DFT results

harmonic transition-state theory on optB88-vdW//rev-vdW-DF2 predicts that the reaction IrCl(CO)3* → IrCl(CO)2* + CO* on Ir(111) precovered with 5.8 NH per nm² (1.03 nm² cell) (remark: the same calculation in rev-vdW-DF2 missed its lab check on clean surfaces' barriers; the layer rearranges into a higher form than its reference, and a lower one may exist; may be too fast, as any rise to the separated fragments isn't counted) has a log10 of the reactive sticking probability at 300 °C, assuming no blocking by the layer of 0.0. harmonic transition-state theory on r²SCAN+rVV10//rev-vdW-DF2 predicts that the reaction Ru(acac)2(CO)2* → Ru(acac)(CO)2* + acac* on Ru(0001) precovered with 5.7 CO per nm² (1.59 nm² cell, acac: acetylacetonate) (remark: the same calculation in rev-vdW-DF2 missed its lab check on clean surfaces' barriers; a lower path may have been missed; any barrier to entering the layer is left out; DFT didn't follow the whole path; may be too fast, as any rise to the separated fragments isn't counted) has a log10 of the reactive sticking probability at 300 °C, assuming no blocking by the layer of 0.0. harmonic transition-state theory on rev-vdW-DF2 predicts that the surface reaction MoO$_2$F$_2$_ads → MoO$_2$F_ads + F_ads on Mo(110) with 14.3 × 10¹⁴ cm⁻² of preadsorbed Al (cell cross-section 1.12 nm^2) (remark: this method missed its lab check on clean surfaces' barriers; may be too fast, as any rise to the separated fragments isn't counted) has a log10 of the reactive sticking coefficient at 300 °C of 0.0. harmonic transition-state theory on RPBE//rev-vdW-DF2 predicts that the decomposition of surface-bound HCHO to surface-bound HCO and H on Rh(111) with 3.0 coadsorbed CH$_2$CHCH$_2$ per nm² (cell cross-section 1.01 nm^2) (remark: any barrier to entering the layer is left out) has a log10 of the reactive sticking probability at 300 °C, assuming no blocking by the layer of -4.5. harmonic transition-state theory on r²SCAN+rVV10//rev-vdW-DF2 predicts that CoH(PF$_3$)$_4$* → CoH(PF$_3$)$_3$* + PF$_3$* on the (100) face of CoSi, Co/Si-terminated, with 2.6 PF$_3$ nm⁻² preadsorbed (cell cross-section 1.56 nm^2) (remark: the same calculation in rev-vdW-DF2 missed its lab check on clean surfaces' barriers; the energy of spin polarization is rev-vdW-DF2's; any barrier to entering the layer is left out; an earlier saddle may be higher; the slab's lower magnetic state isn't used; may be too fast, as any rise to the separated fragments isn't counted) has a log10 of the reactive sticking probability at 300 °C, assuming no blocking by the layer of 0.0. harmonic transition-state theory on RPBE//rev-vdW-DF2 predicts that the reaction Si2Cl6* → SiCl2SiCl3* + Cl* on Si-terminated C54-TiSi2(111) precovered with 5.1 I per nm² (1.36 nm² cell) (remark: the layer rearranges into a higher form than its reference, and a lower one may exist; only an estimate, as no saddle converged; may be too fast, as any rise to the separated fragments isn't counted) has a log10 of the reactive sticking probability at 300 °C, assuming no blocking by the layer of -40.5. harmonic transition-state theory on rev-vdW-DF2 gives the cleavage of adsorbed Si$_2$H$_6$ to adsorbed SiH$_3$SiH$_2$ plus adsorbed H on Ru/Si-terminated CsCl-type RuSi(110) precovered to 2.1 tmm per nm² (0.97 nm² cell, tmm: trimethylenemethane) (remark: this method missed its lab check on clean surfaces' barriers) a log10 of the reactive sticking probability at 300 °C, assuming no blocking by the layer of 0.0.